DFT results

rev-vdW-DF2 run on hydroxylated monoclinic HfO2(001), with 7.6 bridging OH per nm², ordered monolayer of the silanetriol C8H20O3Si (O-H* + R-Si(OH)3 → O-Si(OH)2R* + H2O, R = octyl), 3.79 molecules per nm², 1 per cell (remark: this kind of calculation missed its lab check; such tilts were far too large; the silanes aren't cross-linked) finished: tilt of the tails from the surface normal = 49 degrees
rev-vdW-DF2 run on bare Ni(111) surface, ordered monolayer of the carboxylic acid C7H5F9O2 (R-COOH → RCOO* + ½ H2, R = 1H,1H,2H,2H-perfluorohexyl), 2.75 molecules per nm², 1 per cell (remark: this kind of calculation missed its lab check; such tilts were far too large) finished: tilt of the tails from the surface normal = 54 degrees